r2SCAN predicts that Zr₃AlN (Cmcm) has a mean atomic volume of 17 Å^3/atom.